NaCaTi2VSiO10 (P21)
functional: r²SCAN
ΔH_f: -3.06 eV/atom

LiGe2N3 (Imm2)
functional: r²SCAN+rVV10
ΔH_f: -0.48 eV/atom

CsScCl3 (P63/mmc)
functional: r²SCAN
ΔH_f: -2.30 eV/atom

CsOH (R3m)
functional: r²SCAN
ΔH_f: -1.36 eV/atom
expt.: CsOH (II): formation enthalpy -407 kJ/mol

Cs4Zr3Se14 (C2/c)
functional: r²SCAN+rVV10
ΔH_f: -1.22 eV/atom

H4NPaY2 (R3m, rhombohedral)
functional: r²SCAN
ΔH_f: -0.96 eV/atom

tetragonal WSi2 (I4/mmm)
functional: r²SCAN
ΔH_f: -0.31 eV/atom
expt.: formation enthalpy -91.8 kJ/mol

Al2BC2O2Sc (P-3m1, trigonal)
functional: r²SCAN
ΔH_f: -1.67 eV/atom

GeN4Ti2 (Fd-3m, cubic)
functional: r²SCAN
ΔH_f: -1.12 eV/atom

GeO3Pb (R-3, rhombohedral)
functional: r²SCAN+rVV10
ΔH_f: -1.69 eV/atom

Pb2CdWO6 (R-3), no spin
functional: HSE
ΔH_f: -1.51 eV/atom

RbAuTe (Pmma)
functional: r²SCAN
ΔH_f: -0.78 eV/atom